Ba2Au3Ge5 [Ibam] (metal: Na) was studied in r2SCAN, where its onset voltage of reduction relative to sodium equals 0.64 V and its Na capacity of the first reduction step equals 44 mAh/g.